Relaxed structures from a DFT study of an Al vacancy near the interface of Al2O3 on Al0.25Ga0.75N(0001)

They can include metastable forms and reference structures, such as a clean host or a free molecule. Learned potentials proposed many of the starting structures, and made any amorphous part.

A periodic cell (Al70Ga56H4N75O79, charge +4, net moment 1 μB), relaxed in r2SCAN:
284
Lattice="11.4785 0 0 -0.4415 11.47 0 -0.3357 -0.4538 23.5157" pbc="T T T"
N 3.442 0.894 0.024
N 0.738 10.083 0.038
N 0.305 1.681 0.143
N 2.515 4.01 0.088
N 10.916 4.788 0.084
N 7.804 5.46 0.08
N 8.682 2.39 0.156
N 4.689 6.263 0.214
N 6.901 8.569 0.187
N 3.926 9.325 0.213
N 1.712 7.08 0.257
N 10.01 7.831 0.309
Ga 2.525 10.587 0.324
N 9.073 10.917 0.322
N 6.476 0.152 0.385
N 5.547 3.091 0.508
Ga 2.122 2.2 0.627
Ga 10.431 3.012 0.714
Ga 7.328 3.696 0.742
Ga 10.904 11.357 0.748
Al 5.082 1.379 0.82
Ga 4.286 4.45 0.801
Ga 1.184 5.246 0.76
Ga 9.537 5.981 0.775
Ga 6.522 6.736 0.77
Al 3.466 7.554 0.795
Ga 0.317 8.324 0.793
Al 5.657 9.811 0.826
Al 8.245 0.721 0.867
Ga 8.646 9.081 0.87
N 1.923 2.375 2.571
N 10.484 2.974 2.689
N 1.209 5.337 2.734
N 9.597 6.003 2.744
N 6.517 6.781 2.739
N 3.389 7.564 2.704
N 5.69 9.861 2.735
N 10.931 11.393 2.712
N 8.214 0.689 2.757
N 7.398 3.714 2.75
N 4.267 4.505 2.779
N 0.393 8.311 2.753
N 8.741 9.092 2.799
N 4.998 1.227 2.915
Ga 5.618 3.241 3.326
Al 6.576 0.095 3.411
Ga 0.305 1.709 3.355
Ga 8.723 2.479 3.379
Ga 2.516 4.04 3.356
Ga 10.933 4.75 3.368
Ga 7.834 5.49 3.378
Ga 4.771 6.252 3.374
Al 1.674 7.052 3.368
Ga 10.034 7.763 3.371
Ga 7.013 8.524 3.409
Ga 4.12 9.126 3.447
Ga 9.115 10.894 3.388
Ga 0.458 10.026 3.485
N 3.974 0.573 3.582
N 3.805 0.701 4.848
N 6.603 0.149 5.268
N 0.31 1.728 5.304
N 8.792 2.473 5.324
N 5.676 3.257 5.278
N 2.553 4.004 5.296
N 10.937 4.713 5.331
N 7.834 5.566 5.321
N 4.809 6.323 5.317
N 1.679 7.054 5.257
N 10.062 7.85 5.314
N 7.018 8.561 5.349
N 3.881 9.35 5.289
N 0.849 10.152 5.305
N 9.215 10.839 5.33
Ga 5.349 1.487 5.904
Ga 7.448 3.766 5.939
Ga 4.344 4.52 5.922
Ga 9.618 6.039 5.942
Al 6.552 6.811 5.934
Al 8.762 9.087 5.947
Al 2.584 10.568 5.862
Ga -0.086 -0.061 6.009
Ga 8.35 0.682 5.97
Al 10.472 2.991 5.971
Ga 1.201 5.308 5.975
Ga 3.436 7.54 5.961
Ga 0.356 8.306 5.969
Ga 5.697 9.858 5.97
Ga 1.878 2.438 6.068
N 2.594 10.644 7.737
N 5.175 1.46 7.81
N 4.283 4.513 7.837
N 6.55 6.821 7.803
N 8.773 9.11 7.825
N -0.04 -0.036 7.925
N 8.31 0.714 7.898
N 2.064 2.253 7.932
N 10.517 2.917 7.861
N 7.459 3.711 7.873
N 1.265 5.245 7.923
N 9.638 6.03 7.867
N 3.442 7.639 7.873
N 0.368 8.338 7.882
N 5.604 9.881 7.873
Ga 4.782 6.319 8.441
Ga 6.523 0.202 8.52
Ga 3.424 0.935 8.503
Al 8.763 2.461 8.491
Ga 5.649 3.257 8.455
Al 2.597 4.016 8.522
Ga 10.917 4.738 8.538
Ga 7.858 5.539 8.492
Ga 1.691 7.071 8.542
Ga 10.072 7.808 8.534
Ga 6.989 8.62 8.473
Al 3.872 9.395 8.472
Ga 0.83 10.114 8.545
Ga 9.206 10.884 8.539
Al 0.319 1.696 8.594
N 4.777 6.297 10.339
N 3.859 9.434 10.35
N 3.378 0.908 10.448
N 8.792 2.476 10.359
N 5.617 3.283 10.37
N 2.665 3.996 10.402
N 7.826 5.55 10.422
N 6.951 8.71 10.385
N 6.468 0.221 10.457
N 0.314 1.695 10.504
N 10.891 4.71 10.487
N 1.702 7.046 10.487
N 10.077 7.778 10.461
N 0.864 10.064 10.486
N 9.226 10.895 10.461
Ga 7.421 3.73 10.931
Ga 1.246 5.218 10.919
Ga 5.136 1.528 11.036
Al 4.401 4.579 10.999
Ga 6.514 6.872 10.98
Ga 3.505 7.617 10.989
Ga 8.756 9.119 11.029
Al 5.604 9.92 10.994
Ga 8.288 0.696 11.087
Ga 2.096 2.243 11.084
Al 10.468 2.945 11.069
Al 2.563 10.616 11.106
Ga -0.05 -0.175 11.207
Ga 9.553 6.028 11.19
Ga 0.351 8.277 11.166
H 8.298 0.673 12.617
O 7.35 3.37 12.749
O 4.774 4.789 12.741
O 1.183 5.005 12.735
O 6.599 7.351 12.735
O 5.333 9.915 12.721
O 4.735 2.038 12.832
O 3.872 7.483 12.781
O 9.069 8.964 12.837
O 10.418 2.99 12.88
O 2.589 10.8 12.884
O 1.87 2.433 12.985
O 9.013 6.119 13
O 0.243 7.887 13.047
O -0.238 10.724 12.989
Al 5.7 3.402 13.616
Al 8.152 7.651 13.572
Al 0.519 3.581 13.682
Al 5.319 8.304 13.698
Al 8.772 2.856 13.754
Al 3.995 6.035 13.81
Al 0.85 6.393 13.795
Al 4.16 10.751 13.816
Al 3.321 2.175 13.976
Al 10.573 9.19 13.964
Al 1.143 11.16 14.187
O 8.696 1.287 14.621
O -0.35 5.366 14.605
O 2.412 6.188 14.67
O 5.557 0.405 14.798
O 4.137 3.572 14.8
Al 9.35 5.712 14.774
O 6.96 8.577 14.759
O 4.222 9.317 14.844
O 5.099 6.789 14.929
O 3.108 0.678 14.966
O 9.62 7.606 14.983
O 0.436 0.806 15.063
O 6.692 2.922 15.074
O 9.047 3.962 15.055
O 0.757 9.653 15.125
O 9.477 10.193 15.129
Al 10.162 0.445 15.263
Al 7.049 1.099 15.428
O 0.86 3.364 15.414
O 7.548 5.88 15.483
Al 7.993 9.562 15.849
Al 6.512 7.243 16.004
Al 7.515 4.162 16.14
Al 4.519 0.749 16.314
Al -0.121 4.752 16.34
Al 2.346 6.358 16.433
O 7.267 11.033 16.418
Al 0.526 1.939 16.535
Al 4.339 3.881 16.534
Al 4.023 9.032 16.523
O 10.299 1.277 16.795
O 9.742 5.702 16.84
O 2.516 8.105 16.777
Al 0.989 9.123 16.775
O 0.735 6.144 16.912
Al 9.647 7.484 16.879
O 6.126 1.353 17.03
O 3.783 2.273 17.035
O 7.99 8.18 16.984
O 5.921 4.489 17.13
O 5.304 7.977 17.224
O 3.254 5.106 17.296
O 10.809 8.778 17.306
O 3.929 10.661 17.287
O -0.225 3.417 17.56
O 8.458 3.715 17.663
Al 7.142 0.31 17.928
O 1.512 1.326 17.985
Al 9.583 2.392 17.951
O 1.576 9.823 18.379
Al 9.053 5.258 18.549
Al 3.123 2.204 18.647
O 8.451 1.131 18.674
Al 5.882 4.605 18.91
O 9.71 7.136 18.894
Al 5.058 7.594 18.929
Al 10.224 9.183 18.962
Al 1.475 -0.089 19.098
O 5.872 10.724 19.086
O 2.084 3.58 19.222
Al 2.914 5.221 19.211
O 8.649 10.03 19.236
Al 4.064 10.589 19.167
O -0.661 10.904 19.207
Al 0.247 3.36 19.335
O 4.645 5.93 19.291
O 4.777 3.229 19.361
O 1.673 6.567 19.371
O 3.743 8.738 19.364
O 3.391 0.57 19.475
O 10.545 2.05 19.482
O 10.599 4.832 19.537
Al 1.926 8.366 19.509
Al 9.814 0.392 19.561
O 7.478 5.128 19.564
Al -0.194 6.572 19.687
Al 7.066 9.616 19.722
O 6.476 8.012 19.814
O 0.101 8.444 19.953
O 1.576 -0.319 21.023
Al 5.188 2.857 21.068
O 3.025 5.047 21.147
O 0.528 3.509 21.22
O 3.982 10.563 21.2
O 9.246 0.529 21.297
O 6.617 1.945 21.284
Al 3.205 0.422 21.439
O 2.014 8.617 21.357
O 3.481 2.243 21.461
O 8.876 3.74 21.463
O 5.741 4.589 21.46
Al 7.537 5.008 21.49
O 10.816 6.292 21.464
Al 0.402 9.517 21.527
O 7.178 9.669 21.508
Al 10.552 4.455 21.65
O 7.984 6.801 21.613
O 4.819 7.512 21.622
O 9.979 9.19 21.625
Al 2.231 3.568 21.706
Al 6.61 7.967 21.733
Al 8.267 2.022 21.763
Al 3.69 8.897 21.757
Al 4.451 5.768 21.85
Al 9.595 7.438 21.984
Al 8.695 10.39 22.002
H -0.068 1.209 22.637
H 1.34 6.642 22.75
H 6.125 -0.25 22.871

A periodic cell (Al70Ga56H4N75O79, charge +4, net moment 1 μB), relaxed in r2SCAN:
284
Lattice="11.4785 0 0 -0.4415 11.47 0 -0.3357 -0.4538 23.5157" pbc="T T T"
N 3.471 0.863 0.009
N 0.745 10.069 0.047
N 10.938 4.774 0.098
N 7.824 5.472 0.078
N 8.722 2.389 0.169
N 2.532 3.955 0.162
N 4.706 6.27 0.199
N 6.905 8.585 0.188
N 3.936 9.308 0.196
N 0.395 1.674 0.273
N 5.572 3.13 0.304
N 1.719 7.052 0.262
N 10.014 7.826 0.315
Ga 2.538 10.559 0.292
N 9.081 10.925 0.335
N 6.472 0.178 0.398
Ga 2.233 2.143 0.736
Ga 10.473 2.999 0.745
Ga 7.348 3.702 0.707
Al 5.089 1.443 0.766
Ga 4.325 4.463 0.78
Ga 1.2 5.219 0.784
Ga 9.555 5.973 0.778
Ga 6.535 6.747 0.761
Al 3.473 7.544 0.782
Ga 0.324 8.305 0.795
Al 5.651 9.826 0.818
Ga 10.916 11.338 0.776
Al 8.246 0.728 0.884
Ga 8.652 9.083 0.872
N 10.581 2.926 2.715
N 7.417 3.709 2.721
N 9.614 5.979 2.747
N 6.527 6.8 2.731
N 3.38 7.545 2.693
N 5.641 9.894 2.726
N 10.93 11.377 2.732
N 8.141 0.699 2.772
N 4.308 4.519 2.751
N 1.244 5.272 2.75
N 0.384 8.273 2.753
N 8.734 9.098 2.799
N 4.825 1.372 2.876
N 2.436 2.026 2.879
Ga 5.646 3.284 3.343
Al 6.428 0.156 3.412
Ga 0.391 1.652 3.422
Ga 8.751 2.47 3.38
Ga 2.588 4.044 3.403
Ga 10.952 4.725 3.393
Ga 7.838 5.496 3.371
Ga 4.784 6.268 3.367
Al 1.672 7.021 3.376
Ga 10.017 7.748 3.377
Ga 6.999 8.554 3.406
Ga 4.111 9.094 3.443
Ga 9.067 10.91 3.397
N 3.522 1.286 3.497
Ga 0.412 9.978 3.504
N 3.442 1.033 4.94
N 6.518 0.191 5.263
N 0.32 1.735 5.33
N 8.793 2.486 5.321
N 5.657 3.266 5.274
N 2.551 4.026 5.313
N 10.928 4.72 5.34
N 7.815 5.572 5.311
N 4.794 6.356 5.306
N 1.661 7.053 5.258
N 10.039 7.858 5.315
N 6.988 8.587 5.342
N 3.837 9.411 5.259
N 0.816 10.15 5.31
N 9.172 10.857 5.331
Al 2.547 10.647 5.832
Ga 5.237 1.496 5.889
Ga 2.068 2.278 5.947
Ga 7.441 3.765 5.939
Ga 4.332 4.547 5.928
Ga 9.606 6.04 5.944
Al 6.538 6.828 5.93
Al 8.739 9.102 5.947
Ga 11.362 -0.046 6.01
Ga 8.297 0.704 5.959
Al 10.498 2.986 5.976
Ga 1.202 5.284 5.984
Ga 3.406 7.57 5.955
Ga 0.342 8.303 5.976
Ga 5.663 9.889 5.96
N 2.576 10.664 7.718
N 5.148 1.472 7.805
N 4.275 4.529 7.837
N 6.537 6.832 7.797
N 8.756 9.12 7.823
N -0.06 -0.03 7.922
N 8.286 0.724 7.889
N 2.069 2.249 7.886
N 10.504 2.925 7.864
N 7.446 3.719 7.87
N 1.252 5.252 7.928
N 9.623 6.037 7.866
N 3.427 7.655 7.864
N 0.353 8.342 7.885
N 5.585 9.894 7.862
Ga 4.768 6.333 8.439
Ga 6.499 0.218 8.511
Ga 3.399 0.952 8.511
Al 8.753 2.468 8.488
Ga 5.635 3.265 8.452
Al 2.579 4.001 8.494
Ga 10.905 4.743 8.535
Ga 7.843 5.547 8.49
Ga 1.678 7.074 8.54
Ga 10.055 7.816 8.534
Ga 6.97 8.633 8.468
Al 3.85 9.414 8.462
Ga 0.816 10.124 8.535
Ga 9.188 10.898 8.534
Al 0.331 1.713 8.561
N 4.765 6.305 10.337
N 3.845 9.442 10.343
N 6.454 0.228 10.449
N 8.78 2.481 10.357
N 5.607 3.289 10.369
N 2.654 3.998 10.386
N 7.813 5.557 10.421
N 6.937 8.718 10.381
N 3.368 0.912 10.456
N 0.31 1.702 10.487
N 10.879 4.717 10.485
N 1.693 7.051 10.486
N 10.063 7.785 10.46
N 0.854 10.07 10.479
N 9.213 10.904 10.459
Ga 7.411 3.735 10.932
Ga 1.238 5.219 10.91
Ga 5.124 1.535 11.036
Al 4.386 4.583 10.993
Ga 6.502 6.88 10.977
Ga 3.493 7.625 10.987
Ga 8.743 9.128 11.026
Al 5.589 9.928 10.989
Ga 8.273 0.703 11.083
Ga 2.086 2.249 11.079
Al 10.462 2.948 11.06
Al 2.551 10.622 11.107
Ga -0.059 -0.164 11.196
Ga 9.543 6.031 11.188
Ga 0.34 8.282 11.16
H 8.272 0.677 12.613
O 4.759 4.788 12.739
O 1.175 5.008 12.731
O 6.594 7.356 12.733
O 5.324 9.918 12.719
O 4.736 2.038 12.838
O 7.346 3.378 12.752
O 3.865 7.487 12.781
O 9.062 8.968 12.834
O 10.415 2.992 12.875
O 2.583 10.801 12.887
O 1.87 2.436 12.985
O 9.005 6.12 13.001
O 0.235 7.89 13.044
O -0.242 10.729 12.983
Al 5.698 3.406 13.62
Al 8.15 7.654 13.57
Al 0.518 3.58 13.678
Al 5.315 8.306 13.695
Al 8.771 2.859 13.753
Al 3.988 6.038 13.809
Al 0.845 6.394 13.79
Al 4.156 10.755 13.82
Al 3.32 2.178 13.979
Al 10.571 9.197 13.954
Al 1.142 11.161 14.183
O 8.698 1.289 14.62
O -0.352 5.375 14.612
O 2.405 6.187 14.672
O 5.561 0.402 14.804
O 4.137 3.572 14.81
Al 9.344 5.71 14.775
O 6.957 8.575 14.763
O 4.221 9.317 14.846
O 5.095 6.789 14.928
O 3.113 0.682 14.971
O 9.606 7.604 14.985
O 0.44 0.806 15.062
O 6.689 2.923 15.081
O 9.045 3.961 15.058
O 0.758 9.653 15.123
O 9.48 10.193 15.127
Al 10.165 0.446 15.263
Al 7.052 1.098 15.43
O 0.856 3.364 15.412
O 7.54 5.871 15.503
Al 7.996 9.56 15.847
Al 6.509 7.24 16.006
Al 7.514 4.154 16.156
Al 4.523 0.749 16.321
Al -0.121 4.748 16.341
Al 2.348 6.348 16.438
O 7.276 11.032 16.419
Al 0.535 1.937 16.538
Al 4.347 3.88 16.546
Al 4.024 9.025 16.523
O 10.308 1.272 16.798
O 9.745 5.699 16.845
O 2.516 8.098 16.779
Al 0.991 9.118 16.77
O 0.743 6.127 16.934
Al 9.641 7.479 16.879
O 6.134 1.349 17.035
O 7.989 8.184 16.991
O 3.798 2.273 17.058
O 5.925 4.467 17.169
O 5.298 7.962 17.233
O 3.268 5.11 17.309
O 10.813 8.766 17.304
O 3.935 10.654 17.29
O -0.22 3.413 17.565
O 8.469 3.707 17.671
Al 7.153 0.309 17.93
O 1.522 1.328 17.99
Al 9.595 2.385 17.956
O 1.58 9.813 18.378
Al 9.063 5.25 18.554
O 8.465 1.121 18.681
Al 3.159 2.208 18.68
O 9.715 7.125 18.901
Al 5.063 7.576 18.938
Al 5.885 4.567 18.956
Al 10.232 9.177 18.957
Al 1.484 -0.091 19.089
O 5.882 10.719 19.085
O 2.091 3.577 19.224
Al 2.913 5.211 19.227
O 8.662 10.023 19.245
Al 4.076 10.582 19.165
O -0.65 10.896 19.2
Al 0.262 3.349 19.338
O 4.644 5.913 19.331
O 4.785 3.196 19.431
O 1.682 6.561 19.392
O 3.749 8.728 19.382
O 3.392 0.552 19.477
O 10.557 2.045 19.489
Al 1.927 8.361 19.509
Al 9.83 0.385 19.566
O 10.615 4.822 19.55
O 7.494 5.119 19.573
Al -0.187 6.563 19.691
Al 7.077 9.613 19.721
O 6.483 8.01 19.814
O 0.102 8.438 19.955
O 1.572 -0.328 21.028
Al 5.207 2.839 21.175
O 0.543 3.49 21.242
O 3.022 5.018 21.187
O 3.994 10.557 21.199
O 9.28 0.526 21.308
O 6.659 1.934 21.284
Al 3.203 0.405 21.426
O 2.015 8.617 21.36
O 3.462 2.215 21.474
O 8.897 3.742 21.475
O 5.768 4.597 21.457
Al 7.559 5.012 21.487
O 10.826 6.286 21.474
Al 0.4 9.51 21.524
O 7.188 9.673 21.51
O 7.994 6.808 21.614
O 4.833 7.509 21.618
O 9.988 9.188 21.639
Al 10.571 4.448 21.656
Al 6.62 7.972 21.732
Al 3.7 8.886 21.731
Al 8.305 2.019 21.767
Al 2.236 3.534 21.753
Al 4.466 5.764 21.829
Al 9.604 7.435 21.988
Al 8.705 10.391 22.011
H 0.108 1.228 22.763
H 1.334 6.604 22.755
H 6.118 -0.218 22.883

A periodic cell (Al70Ga56H4N75O79, charge +3), relaxed in r2SCAN:
284
Lattice="11.4785 0 0 -0.4415 11.47 0 -0.3357 -0.4538 23.5157" pbc="T T T"
N 2.525 4.05 0.042
N 8.72 2.421 0.141
N 10.936 4.82 0.091
N 7.838 5.527 0.063
N 0.825 10.136 0.109
N 0.345 1.699 0.153
Ga 2.203 2.212 0.167
N 4.699 6.332 0.207
N 6.911 8.621 0.19
N 6.543 0.171 0.267
N 1.732 7.111 0.273
N 10.042 7.869 0.324
N 3.912 9.393 0.307
N 9.116 10.944 0.326
Al 5.219 1.498 0.721
Ga 10.457 3.045 0.701
Ga 7.344 3.752 0.656
Ga 4.327 4.493 0.697
Ga 1.202 5.283 0.732
Ga 9.561 6.026 0.785
Ga 6.537 6.79 0.76
Al 3.477 7.614 0.844
Ga 0.349 8.377 0.827
Ga 2.565 10.718 0.788
Ga 10.943 11.346 0.783
Al 8.27 0.738 0.855
Ga 8.658 9.11 0.876
Al 5.663 9.871 0.854
N 5.335 1.455 2.566
N 8.26 0.683 2.749
N 10.524 2.989 2.676
N 7.399 3.773 2.667
N 4.32 4.511 2.679
N 1.222 5.332 2.719
N 9.618 6.02 2.75
N 6.524 6.819 2.725
N 3.381 7.609 2.743
N 5.649 9.913 2.749
N 10.933 11.359 2.742
N 0.383 8.327 2.781
N 8.713 9.082 2.802
N 2.534 10.837 2.938
Al 6.479 0.225 3.292
Ga 8.663 2.49 3.329
Ga 5.629 3.158 3.258
Ga 7.831 5.521 3.342
Ga 4.777 6.331 3.335
Ga 2.632 4.315 3.422
Ga 10.933 4.764 3.382
Al 1.668 7.095 3.372
Ga 10.044 7.799 3.376
Ga 6.941 8.591 3.4
Ga 3.914 9.378 3.407
Ga 9.098 10.859 3.386
Ga 0.014 1.602 3.47
Ga 0.701 10.08 3.459
N 2.931 0.605 3.608
N 3.089 0.625 4.896
N 6.515 0.148 5.215
N 5.636 3.212 5.239
N 0.258 1.692 5.329
N 8.768 2.465 5.291
N 2.538 3.94 5.261
N 10.915 4.687 5.33
N 7.801 5.54 5.297
N 4.787 6.28 5.29
N 1.654 7 5.264
N 10.012 7.814 5.324
N 6.978 8.549 5.349
N 3.853 9.322 5.327
N 9.16 10.814 5.337
N 0.765 10.059 5.367
Ga 8.304 0.662 5.931
Ga 5.415 1.482 5.943
Ga 2.041 2.182 5.888
Ga 7.427 3.749 5.914
Ga 4.341 4.488 5.908
Ga 9.584 6.013 5.931
Al 6.523 6.794 5.912
Ga 3.425 7.518 5.937
Al 8.718 9.059 5.943
Ga 5.638 9.84 5.941
Al 2.506 10.445 5.941
Al 10.459 2.968 5.979
Ga 1.183 5.243 5.978
Ga 0.305 8.254 5.97
Ga 10.911 11.327 6.019
N 5.141 1.425 7.813
N 2.058 2.193 7.84
N 4.259 4.476 7.82
N 6.523 6.788 7.79
N 8.747 9.079 7.828
N 2.556 10.584 7.799
N -0.071 -0.075 7.936
N 8.273 0.689 7.875
N 10.486 2.887 7.862
N 7.428 3.679 7.856
N 1.243 5.196 7.918
N 9.609 5.992 7.861
N 3.421 7.597 7.869
N 0.339 8.284 7.897
N 5.579 9.856 7.867
Ga 4.756 6.285 8.434
Ga 6.501 0.16 8.521
Ga 3.378 0.893 8.504
Al 0.318 1.669 8.549
Al 8.735 2.429 8.483
Ga 5.622 3.233 8.456
Al 2.566 3.944 8.476
Ga 10.891 4.705 8.532
Ga 7.83 5.509 8.484
Ga 1.674 7.027 8.534
Ga 10.043 7.771 8.534
Ga 6.96 8.593 8.46
Al 3.853 9.352 8.483
Ga 9.174 10.859 8.531
Ga 0.792 10.063 8.563
N 4.761 6.261 10.337
N 8.77 2.446 10.354
N 5.598 3.253 10.369
N 2.645 3.955 10.372
N 7.806 5.52 10.42
N 6.931 8.681 10.379
N 3.845 9.4 10.364
N 6.446 0.195 10.457
N 3.359 0.877 10.454
N 0.302 1.671 10.481
N 10.871 4.682 10.483
N 1.688 7.011 10.485
N 10.053 7.745 10.464
N 0.844 10.029 10.506
N 9.203 10.872 10.459
Ga 7.403 3.701 10.932
Ga 1.233 5.181 10.904
Ga 5.112 1.502 11.041
Al 4.375 4.545 10.995
Ga 6.497 6.846 10.98
Ga 3.489 7.583 10.989
Ga 8.739 9.093 11.024
Al 5.588 9.891 10.996
Ga 8.266 0.668 11.089
Ga 2.076 2.213 11.082
Al 10.453 2.915 11.059
Al 2.548 10.586 11.121
Ga -0.068 -0.196 11.201
Ga 9.533 5.996 11.195
Ga 0.332 8.239 11.165
H 8.265 0.647 12.619
O 4.748 4.761 12.742
O 1.177 4.988 12.725
O 6.603 7.337 12.734
O 5.338 9.902 12.727
O 4.721 2.029 12.839
O 7.337 3.354 12.752
O 3.879 7.47 12.78
O 9.073 8.955 12.833
O 10.405 2.973 12.875
O 2.596 10.798 12.903
O 1.861 2.42 12.985
O 9.003 6.099 13.011
O 0.24 7.872 13.049
O -0.242 10.733 12.993
Al 5.692 3.386 13.631
Al 8.162 7.641 13.572
Al 0.505 3.574 13.683
Al 5.326 8.289 13.704
Al 8.762 2.854 13.765
Al 3.997 6.024 13.809
Al 0.848 6.374 13.792
Al 4.175 10.739 13.829
Al 3.309 2.175 13.99
Al 10.58 9.191 13.966
Al 1.145 11.164 14.195
O 8.698 1.28 14.622
O -0.356 5.34 14.591
O 2.415 6.167 14.659
O 5.55 0.411 14.807
O 4.143 3.551 14.836
Al 9.343 5.7 14.801
O 6.97 8.563 14.758
O 5.106 6.771 14.926
O 4.243 9.307 14.857
O 3.1 0.7 15.001
O 9.616 7.598 14.985
O 0.449 0.802 15.082
O 6.693 2.92 15.085
O 9.037 3.952 15.069
O 0.757 9.648 15.113
O 9.482 10.197 15.128
Al 10.173 0.451 15.273
Al 7.05 1.091 15.433
O 0.874 3.36 15.411
O 7.536 5.859 15.523
Al 8.002 9.556 15.847
Al 6.519 7.238 16.013
Al 7.5 4.147 16.181
Al 4.516 0.769 16.344
Al -0.105 4.756 16.335
Al 2.359 6.366 16.422
O 7.27 11.025 16.413
Al 4.038 9.04 16.544
Al 0.56 1.947 16.561
Al 4.347 3.879 16.577
O 2.527 8.112 16.742
O 10.318 1.303 16.792
O 9.757 5.701 16.827
Al 1.002 9.121 16.766
O 0.739 6.169 16.869
Al 9.66 7.486 16.898
O 6.145 1.357 17.034
O 8 8.182 16.987
O 3.812 2.287 17.129
O 5.923 4.442 17.221
O 5.323 7.969 17.218
O 3.247 5.113 17.311
O 10.821 8.79 17.296
O 3.954 10.673 17.288
O -0.189 3.437 17.567
O 8.481 3.722 17.678
Al 7.154 0.308 17.929
O 1.529 1.384 18.038
Al 9.592 2.397 17.954
O 1.577 9.834 18.359
Al 9.076 5.27 18.554
O 8.476 1.117 18.66
Al 3.256 2.248 18.797
O 9.733 7.136 18.872
Al 5.075 7.605 18.93
Al 5.886 4.567 19.033
Al 10.285 9.228 18.956
Al 1.513 -0.066 19.09
O 5.906 10.711 19.081
Al 2.93 5.273 19.218
O 8.697 10.032 19.242
Al 4.098 10.568 19.177
O -0.63 10.947 19.17
Al 0.257 3.365 19.337
O 2.115 3.614 19.333
O 4.654 5.947 19.303
O 1.676 6.593 19.348
O 3.744 8.742 19.267
O 3.424 0.539 19.48
O 10.536 2.078 19.486
O 4.776 3.217 19.543
O 10.63 4.855 19.537
Al 1.948 8.392 19.521
Al 9.841 0.403 19.557
O 7.518 5.154 19.57
Al -0.18 6.604 19.69
Al 7.111 9.614 19.716
O 6.488 8.025 19.822
O 0.121 8.467 19.962
O 1.589 -0.315 21.022
O 6.701 1.998 21.211
O 0.503 3.509 21.235
O 3.031 5.137 21.166
O 4.011 10.536 21.19
O 9.31 0.553 21.301
Al 3.229 0.377 21.434
O 3.372 2.215 21.439
Al 5.232 2.885 21.403
O 5.783 4.714 21.431
O 2.044 8.611 21.362
O 8.905 3.79 21.47
Al 7.576 5.081 21.484
O 10.832 6.321 21.467
O 7.237 9.697 21.495
Al 2.232 3.624 21.556
O 8.019 6.872 21.612
O 4.814 7.608 21.637
Al 0.477 9.541 21.614
Al 8.323 2.056 21.739
Al 10.562 4.497 21.651
Al 6.62 8.022 21.746
O 10.049 9.229 21.664
Al 4.469 5.862 21.84
Al 3.659 8.957 21.922
Al 9.632 7.485 22.003
Al 8.747 10.414 22.01
H -0.143 1.175 22.653
H 6.249 -0.335 22.758
H 1.375 6.693 22.766
N 3.185 0.453 23.499
N 5.24 2.765 23.509
